First-principles data

* Sb<sub>2</sub>O<sub>3</sub> (space group Cmcm, orthorhombic): r2SCAN+rVV10 (remark: doubtful: it includes the strain energy of another functional's geometry) relative total energy (Pccn phase taken as zero) 305.9 meV atom⁻¹